{"formula": "RuTe8Cl2", "sg": "C2/c, monoclinic", "xc": "HSE", "calculated direct gap Eg^dir [eV]": 0.73, "calculated band gap with SOC [eV]": 0.70, "calculated lowest direct energy gap with spin–orbit effects [eV]": 0.72}
{"formula": "SrAl(PO4)2", "sg": "P-3m1, trigonal", "xc": "r²SCAN", "formation energy [eV atom⁻¹]": -2.72}
{"formula": "PdTeSe4", "sg": "C2/m, monoclinic", "xc": "r2SCAN+rVV10", "R at λ = 450 nm [%]": 59, "R at λ = 550 nm [%]": 57, "R at λ = 633 nm [%]": 52, "R at λ = 650 nm [%]": 53}
{"formula": "LaGaF6", "sg": "R-3m, rhombohedral", "xc": "r2SCAN with spin–orbit coupling", "magnitude of the valence-band spin splitting [meV]": 0.00, "valence-band spin-splitting coefficient α [eV Å]": 0.00, "conduction-band spin splitting [meV]": 0.00, "k-linear conduction-band spin-splitting coefficient [eV Å]": 0.00}
{"formula": "ScMgRu4Ga2", "sg": "P4/mmm, tetragonal", "xc": "r²SCAN", "average spin moment per Ru atom including induced moments [μB]": 0.48}
{"formula": "Na2SrV3O9", "sg": "P2_1/c, monoclinic", "xc": "r2SCAN+U", "electron mass in a direction 4° away from the perpendicular to the b–c plane [m₀]": 4.1}
{"formula": "K2Sc(CO3)(PO4)", "sg": "P2_1/m, monoclinic", "xc": "r²SCAN", "energy offset between the first and second valence bands [eV]": 0.00}
{"formula": "Sr3PtO6", "sg": "R-3, rhombohedral", "xc": "r²SCAN", "abs(m_spin) on O (SOC) [μB]": 0.12, "total spin moment (SOC included) [μB per formula unit]": 1.46}